Ba3ICl5, two-dimensional crystal, on the lattice of Pb3ICl5; RPBE (remark: doubtful); conduction band minimum below the vacuum level 2.4 eV
MoS2, two-dimensional crystal; SCAN; conduction band minimum below the vacuum level 4.4 eV
Cu2WS2Se2, two-dimensional crystal, +1.6% biaxial strain in its plane; PW91 (remark: doubtful); conduction band minimum below the vacuum level 4.1 eV
GaSe, two-dimensional crystal, on the lattice of GaS; RPBE+D3+SOC; conduction band minimum below the vacuum level 3.4 eV
HfSeTe, two-dimensional crystal; optB88-vdW (remark: doubtful); conduction band minimum below the vacuum level 4.4 eV
SnS2, two-dimensional crystal, -1.6% uniaxial strain along a shortest lattice vector; DFT (PBEsol); conduction band minimum below the vacuum level 5.2 eV
MoTe2, sheet, +1.2% biaxial strain in its plane; DFT (PBE); conduction band minimum below the vacuum level 4.0 eV
ScAsSe2Te, sheet, on the lattice of ScSbSe2Te; DFT (PBE) (remark: doubtful); conduction band minimum below the vacuum level 4.8 eV
As4S3Se3, two-dimensional crystal; DFT (PBE) (remark: doubtful); conduction band minimum below the vacuum level 4.7 eV
MoSSe, two-dimensional crystal; DFT (PBEsol); conduction band minimum below the vacuum level 4.0 eV
MnBiSbS4, two-dimensional crystal; LAK (remark: doubtful); conduction band minimum below the vacuum level 4.1 eV
GeSb2Se2Te2, two-dimensional crystal, +1.5% uniaxial strain along a shortest lattice vector, other dimensions held; HSE06@PBE (remark: doubtful); conduction band minimum below the vacuum level 5.4 eV
HfSTe, two-dimensional crystal, +1% biaxial strain in its plane; DFT (PBE); conduction band minimum below the vacuum level 4.6 eV
CdI2, sheet; DFT (r2SCAN); conduction band minimum below the vacuum level 3.8 eV
TiSnS4, two-dimensional crystal; DFT (r2SCAN); conduction band minimum below the vacuum level 6.3 eV
ScSbSeTe2, two-dimensional crystal, +1% uniaxial strain along a shortest lattice vector, other dimensions held; RPBE (remark: doubtful); conduction band minimum below the vacuum level 4.7 eV
GeSe, two-dimensional crystal, +0.8% biaxial strain in its plane; HSE06@PBE; conduction band minimum below the vacuum level 3.2 eV
InGaSe2, two-dimensional crystal, +0.75% biaxial strain in its plane; HSE06+D3(BJ) (remark: doubtful); conduction band minimum below the vacuum level 3.9 eV
Mo2SeTe3, two-dimensional crystal, +1% uniaxial strain along a shortest lattice vector, other dimensions held; WC (remark: doubtful); conduction band minimum below the vacuum level 4.0 eV
HfZr2S6, sheet, +0.75% uniaxial strain in its plane, at right angles to a shortest lattice vector; HSE06@PBE; conduction band minimum below the vacuum level 4.8 eV
HfS2, two-dimensional crystal, +1.5% uniaxial strain in its plane, at right angles to a shortest lattice vector; DFT (PBE); conduction band minimum below the vacuum level 5.1 eV
ZrS2, two-dimensional crystal, +1.2% uniaxial strain in its plane, at right angles to a shortest lattice vector; HSE06@PBE; conduction band minimum below the vacuum level 4.8 eV
Sc2SeTe2, two-dimensional crystal, +2.4% uniaxial strain in its plane, at right angles to a shortest lattice vector; DFT (PBE); conduction band minimum below the vacuum level 4.7 eV
TlGaSSe, two-dimensional crystal; MS2 (remark: doubtful); conduction band minimum below the vacuum level 4.8 eV
Ga2Sb2S3Te3, two-dimensional crystal; HSEsol (remark: doubtful); conduction band minimum below the vacuum level 4.4 eV
InS, sheet; PBE+D2; conduction band minimum below the vacuum level 4.3 eV
FeBrCl, sheet; PBE+U; conduction band minimum below the vacuum level 4.0 eV
CrOI, two-dimensional crystal; hybrid DFT (HSE06) (remark: not the ground state); conduction band minimum below the vacuum level 3.8 eV
W2MoTe2SSe3, sheet, -0.75% biaxial strain in its plane; HSE06@PBE (remark: doubtful); conduction band minimum below the vacuum level 3.1 eV
MgCdCl4, two-dimensional crystal, +1.5% biaxial strain in its plane; r2SCAN+D3(BJ); conduction band minimum below the vacuum level 3.3 eV
V2SSe3, two-dimensional crystal; DFT (r2SCAN) (remark: doubtful); conduction band minimum below the vacuum level 5.2 eV
O3Br, two-dimensional crystal; HSE06@PBE; conduction band minimum below the vacuum level 6.8 eV